Nb ad-cluster of 5 atoms on Ag(111), lowest-energy structure found, unreacted with the surface / RPBE (remark: the same calculation in r2SCAN+rVV10 missed its lab check) / energy gain per atom on clustering of isolated adatoms (positive if clustering is favorable): 2.39 eV / E_detach (one atom to an isolated adatom): 2.89 eV / excess energy per atom relative to the bulk metal: 1.85 eV / per-atom atomization energy of the supported cluster, to free atoms and the bare surface: 4.54 eV / ΔE of fission into supported clusters of size 3 and 2: 2.78 eV
Ti_4 cluster adsorbed on bare tetragonal W2N(001) adopting the β-Mo2N structure, lowest-energy structure found, unreacted with the surface / r2SCAN+rVV10 (remark: this method missed its lab check; the intact adatom is only metastable; rests on an intact structure that is metastable against reacting with the surface; the slab's magnetism may be an artefact; the surface is metastable, as it has a lower form) / energy gain per atom on clustering of isolated adatoms (positive if clustering is favorable): 0.43 eV
Mn_4 cluster on α-cristobalite SiO2(101) (2.4 OSiMe3/nm², 2.4 OH/nm²), lowest-energy structure found, unreacted with the surface / rev-vdW-DF2 (remark: the same calculation in r2SCAN+rVV10 missed its lab check; an atom lies within the surface; may include a change of the surface itself; includes the cost of raising sunken adatoms to the surface; rests on an intact structure that is metastable against reacting with the surface; a cluster changed between flat and heaped in this method; the flat form may be barely stable, or a saddle; its magnetic state differs between methods; the flat form isn't level) / energy gain per atom on clustering of isolated adatoms (positive if clustering is favorable): 0.91 eV / E_detach (one atom to an isolated adatom): 1.61 eV
3-atom Co cluster on H-passivated Si(111) with one H per surface Si atom, minimum-energy geometry found, adsorbate–surface reaction allowed / GGA-PBEsol (remark: the same calculation in r2SCAN+rVV10 missed its lab check; an atom lies within the surface; the lowest form lies wholly beneath the top layer; it reacts with the surface, and a lower structure may well be missing) / energy gain per atom on clustering of isolated adatoms (positive if clustering is favorable): 0.46 eV / excess energy per atom relative to the bulk metal: 0.73 eV
cluster of 6 Mo atoms on the bare (010) surface of α-MoO3, lowest-energy structure found, unreacted with the surface / GGA-PBEsol (remark: the same calculation in r2SCAN+rVV10 missed its lab check; an atom lies within the surface; a larger cell may hold a lower, longer shape) / energy gain per atom on clustering of isolated adatoms (positive if clustering is favorable): 0.24 eV / E_detach (one atom to an isolated adatom): -0.26 eV / excess energy per atom relative to the bulk metal: 1.03 eV / per-atom atomization energy of the supported cluster, to free atoms and the bare surface: 6.09 eV / ΔE of fission into supported clusters of size 3 and 3: -1.38 eV
Ti_2 cluster on 1L-MoTe2, lowest-energy structure found, unreacted with the surface / HSE06+D3(BJ)//r2SCAN+rVV10 (remark: the same calculation in r2SCAN+rVV10 missed its lab check; its magnetic state differs between methods) / energy gain per atom on clustering of isolated adatoms (positive if clustering is favorable): 0.42 eV / E_detach (one atom to an isolated adatom): 0.85 eV / per-atom atomization energy of the supported cluster, to free atoms and the bare surface: 2.40 eV
Mg_4 cluster on the clean MgO(100) surface, lowest-energy structure found, unreacted with the surface / GGA-PBEsol (remark: the same calculation in r2SCAN+rVV10 missed its lab check; a larger cell may hold a lower, longer shape) / energy gain per atom on clustering of isolated adatoms (positive if clustering is favorable): 0.28 eV / E_detach (one atom to an isolated adatom): 0.64 eV / excess energy per atom relative to the bulk metal: 0.96 eV / per-atom atomization energy of the supported cluster, to free atoms and the bare surface: 0.75 eV / ΔE of fission into supported clusters of size 2 and 2: 0.95 eV
6-atom Bi cluster on clean Ge(100), p(2×2) asymmetric-dimer reconstruction, lowest-energy structure found, unreacted with the surface / r2SCAN+rVV10 (remark: this method missed its lab check; may include a change of the surface itself) / energy gain per atom on clustering of isolated adatoms (positive if clustering is favorable): 0.63 eV / E_detach (one atom to an isolated adatom): 1.30 eV
3-atom Mg cluster on bare β-Si3N4(0001), lowest-energy structure found, unreacted with the surface / rev-vdW-DF2 (remark: the same calculation in r2SCAN+rVV10 missed its lab check; the intact adatom is only metastable; the surface is metastable, as it has a lower form) / energy gain per atom on clustering of isolated adatoms (positive if clustering is favorable): 0.06 eV / E_detach (one atom to an isolated adatom): 0.02 eV
a 3-atom Nb cluster on bare cubic TaN(100), distorted, lowest form found, unreacted with the surface / r2SCAN+rVV10 (remark: this method missed its lab check; rests on an intact structure that is metastable against reacting with the surface; the slab's magnetism may be an artefact; a soft, vacancy-free slab, unlike the real crystal) / energy gain per atom on clustering of isolated adatoms (positive if clustering is favorable): 1.10 eV / excess energy per atom relative to the bulk metal: 1.54 eV / per-atom atomization energy of the supported cluster, to free atoms and the bare surface: 5.22 eV
a 2-atom Ta cluster on bare RuAl(110), lowest form found, unreacted with the surface / r2SCAN+rVV10 (remark: this method missed its lab check; the program warned about an electronic state; the slab's magnetism may be an artefact) / energy gain per atom on clustering of isolated adatoms (positive if clustering is favorable): -0.27 eV / E_detach (one atom to an isolated adatom): -0.53 eV / excess energy per atom relative to the bulk metal: 1.03 eV / per-atom atomization energy of the supported cluster, to free atoms and the bare surface: 7.28 eV
Nb_3 on ML 1T-SnS2, minimum-energy geometry found, adsorbate–surface reaction allowed / GGA-PBEsol (remark: the same calculation in r2SCAN+rVV10 missed its lab check; it reacts with the surface, and a lower structure may well be missing) / energy gain per atom on clustering of isolated adatoms (positive if clustering is favorable): 1.20 eV / excess energy per atom relative to the bulk metal: -0.35 eV
Ni_4 on ML 1T-PtSe2, lowest-energy structure found, unreacted with the surface / rev-vdW-DF2 (remark: the same calculation in r2SCAN+rVV10 missed its lab check; rests on an intact structure that is metastable against reacting with the surface) / energy gain per atom on clustering of isolated adatoms (positive if clustering is favorable): 0.23 eV / E_detach (one atom to an isolated adatom): 0.30 eV / excess energy per atom relative to the bulk metal: 1.69 eV / ΔE of fission into supported clusters of size 2 and 2: 0.70 eV
Re ad-cluster of 4 atoms on Al(111), minimum-energy geometry found, adsorbate–surface reaction allowed / r2SCAN+rVV10 (remark: this method missed its lab check; includes a reaction with the surface) / energy gain per atom on clustering of isolated adatoms (positive if clustering is favorable): 2.72 eV / excess energy per atom relative to the bulk metal: 1.12 eV / per-atom atomization energy of the supported cluster, to free atoms and the bare surface: 6.84 eV
Fe_4 on ML 1T-HfS2, lowest-energy structure found, unreacted with the surface / HSE06+D3(BJ)//r2SCAN+rVV10 (remark: the same calculation in r2SCAN+rVV10 missed its lab check) / energy gain per atom on clustering of isolated adatoms (positive if clustering is favorable): -0.42 eV / per-atom atomization energy of the supported cluster, to free atoms and the bare surface: 2.21 eV
3-atom bismuth cluster supported on the bare (10-10) surface of wurtzite ZnO, lowest-energy structure found, unreacted with the surface / GGA-PBEsol (remark: the same calculation in r2SCAN+rVV10 missed its lab check) / energy gain per atom on clustering of isolated adatoms (positive if clustering is favorable): 0.91 eV / E_detach (one atom to an isolated adatom): 1.06 eV / per-atom atomization energy of the supported cluster, to free atoms and the bare surface: 2.57 eV